First-principles data

Crystal & Space group & Functional & C44 [GPa] & Poisson's ratio (Hill) & v_L (polycrystal) [km/s] & Aggregate shear-wave velocity V_S [km/s] & Debye temperature (elastic) [K] \\
\hline
palladium sulfide & P42/mmc & PET-OMat-S (machine-learned potential) & 16.64 & 0.400 & 4.533 & 1.849 & 232.3 \\